{"formula": "pristine (010) facet of Pnma NiSi (smallest lattice constant b)", "case": "C atom (bonded to 3 H and C; 2.9 Å above the adsorbate-free surface's top heavy atom; one of 2 alike) of intact adsorbed SiH2(NEt2)2, coverage 0.44 per nm²", "xc": "r2SCAN+rVV10", "remark": "the thin slab distorts; the surface is metastable, as it has a lower form", "minimum bond distance r_min(C–H) [angstrom]": 1.09, "distance from C to its farthest bonded H neighbor [angstrom]": 1.10, "C-C bond distance [angstrom]": 1.52}
{"formula": "bare m-HfO2(001) surface", "case": "C atom (bonded to 2 H, C and Ga, and to Hf of the surface) of intact adsorbed GaEt3, coverage 0.95 per nm²", "xc": "r2SCAN+rVV10", "remark": "the surface is metastable, as it has a lower form", "minimum bond distance r_min(C–H) [angstrom]": 1.10, "distance from C to its farthest bonded H neighbor [angstrom]": 1.11, "C-C bond distance [angstrom]": 1.53, "bonded C–Ga distance [angstrom]": 2.13, "C(adsorbate)-Hf(surface) bond distance [angstrom]": 2.53, "height along the surface normal, measured from the adsorbate-free slab's topmost heavy atom [angstrom]": 1.4}
{"formula": "clean AlN(10-10)", "case": "C atom (bonded to 3 H and C; 2.5 Å above the adsorbate-free surface's top heavy atom) of intact adsorbed AlEt3, coverage 1.08 per nm²", "xc": "r2SCAN+rVV10", "remark": "partly dissociated, with a bond stretched by over 18%; at best metastable, as a reacted form is lower", "minimum bond distance r_min(C–H) [angstrom]": 1.09, "distance from C to its farthest bonded H neighbor [angstrom]": 1.10, "C-C bond distance [angstrom]": 1.54}
{"formula": "pristine W(110)", "case": "C atom (in C2H6Al; bonded to 3 H and Al, and to W of the surface) of the adsorbed product of the step AlHMe2 → AlMe2* + H*, coverage 0.88 per nm²", "xc": "r2SCAN+rVV10", "remark": "the product may have lower forms", "minimum bond distance r_min(C–H) [angstrom]": 1.09, "distance from C to its farthest bonded H neighbor [angstrom]": 1.10, "bonded C–Al distance [angstrom]": 2.06, "C(adsorbate)-W(surface) bond distance [angstrom]": 2.50, "height along the surface normal, measured from the adsorbate-free slab's topmost heavy atom [angstrom]": 2.6}
{"formula": "hydroxylated monoclinic ZrO2(-111), with 4.5 bridging OH per nm²", "case": "C atom (bonded to 3 H and O) of intact adsorbed SiMe3(OMe), coverage 0.75 per nm²", "xc": "r2SCAN+rVV10", "remark": "a bond of the surface opens", "minimum bond distance r_min(C–H) [angstrom]": 1.08, "distance from C to its farthest bonded H neighbor [angstrom]": 1.09, "bonded C–O distance [angstrom]": 1.45, "height along the surface normal, measured from the adsorbate-free slab's topmost heavy atom [angstrom]": 1.8}
{"formula": "a-InGaZnO4 (6.9 OH/nm²)", "case": "C atom (in C6H17HfN2O; bonded to 2 H, N and C; C-N 1.49 Å, C-C 1.52 Å) of the adsorbed product of the step O-Hf(NEtMe)3* + H2O → O-Hf(NEtMe)2(OH)* + HNEtMe (earlier: Hf(NEtMe)4 binds at O-H and loses NEtMe as HNEtMe), coverage 0.86 per nm²", "xc": "r2SCAN+rVV10", "remark": "one small patch, and a learned potential made the glass; the surface is metastable, as it has a lower form; the product may have lower forms", "minimum bond distance r_min(C–H) [angstrom]": 1.09, "distance from C to its farthest bonded H neighbor [angstrom]": 1.10, "height along the surface normal, measured from the adsorbate-free slab's topmost heavy atom [angstrom]": 1.5}
{"formula": "Ru(0001)-(1×1)-H with H in all fcc hollows", "case": "C atom (in C8H23N2Si; bonded to 2 H, N and C; C-N 1.46 Å, C-C 1.52 Å; one of 2 alike) of reacted SiH2(NEt2)2 (turned into C8H23N2Si (with H from the slab, on Ru)), coverage 0.63 per nm²", "xc": "r2SCAN+rVV10", "remark": "other products may be lower", "minimum bond distance r_min(C–H) [angstrom]": 1.09, "distance from C to its farthest bonded H neighbor [angstrom]": 1.10, "height along the surface normal, measured from the adsorbate-free slab's topmost heavy atom [angstrom]": 3.8}
{"formula": "bare (0001) surface of α-Al2O3", "case": "C atom (bonded to 3 H and N; one of 4 alike) of intact adsorbed SiH2(NMe2)2, coverage 0.73 per nm²", "xc": "r2SCAN+rVV10", "remark": "partly dissociated, with a bond stretched by over 18%; a bond of the surface opens", "minimum bond distance r_min(C–H) [angstrom]": 1.09, "distance from C to its farthest bonded H neighbor [angstrom]": 1.10, "bonded C–N distance [angstrom]": 1.47, "height along the surface normal, measured from the adsorbate-free slab's topmost heavy atom [angstrom]": 3.0}
{"formula": "pristine Ta(110)", "case": "C atom (in C3H9Si; bonded to 3 H and Si) of reacted SiHMe3 (split into C3H9Si (on Ta) and H (on Ta)), coverage 0.81 per nm²", "xc": "r2SCAN+rVV10", "remark": "other products may be lower", "minimum bond distance r_min(C–H) [angstrom]": 1.09, "distance from C to its farthest bonded H neighbor [angstrom]": 1.10, "bonded C–Si distance [angstrom]": 1.89, "height along the surface normal, measured from the adsorbate-free slab's topmost heavy atom [angstrom]": 3.6}
{"formula": "(111) face of TiN with a full O adlayer, one-third H-capped, occupying the positions of the missing next N layer", "case": "C atom (in C2H6Al; bonded to 3 H and Al; C-Al 1.99 Å) of the adsorbed product of the step O-H* + AlMe3 → O-AlMe2* + CH4, coverage 1.08 per nm²", "xc": "r2SCAN+rVV10", "remark": "an idealized termination; the product may have lower forms", "minimum bond distance r_min(C–H) [angstrom]": 1.09, "distance from C to its farthest bonded H neighbor [angstrom]": 1.10, "height along the surface normal, measured from the adsorbate-free slab's topmost heavy atom [angstrom]": 2.5}